r²SCAN+rVV10 gives In4NP2As (Cm) an atomic volume of 23 Å³/atom. r2SCAN meta-GGA gives Hf4CN(010) surface (Cmmm) (t_film = 7.5 Å) an E_vac − E_F of 3.5 eV. HSE06 hybrid DFT gives a neutral Ga-on-Sc antisite defect (site 1 of 2) in Y3Sc2GaN6 (Cm) (calculated in a cell of 36 atoms) a computed largest energy gap near the Fermi level of 1.898 eV and a computed occupied-unoccupied gap of 1.898 eV. BLYP gives the (10-11) facet of indium metal (In) (P6_3/m) (t_film = 8.2 Å) a density of states within about 0.2 eV of the Fermi energy of 0.432 states/eV per atom. HSE06 hybrid DFT gives the (100) surface of MgLaPdSi2 (I-4m2) (6.3 Å film) (remark: doubtful: it includes the strain energy of another functional's geometry) a surface energy γ of 1.5 J/m². HISS+SOC predicts that a sheet of PbBi2S4 (R-3m) (1 layer) has a computed bandgap energy of 1.1 eV. DFT (PBEsol) predicts that the (010) facet of scandium orthoaluminate (ScAlO3) (P2_1/m) (t_film = 6.5 Å) has a surface energy γ of 1.5 J/m². r2SCAN meta-GGA gives a neutral vacancy on the Mg sublattice (next to 5 Al, 8 Mg and 1 Sr) in SrMg7Al5 (Cm) (26-site supercell, all Δμ = 0 relative to the elemental phases) an E_f of 1.0 eV.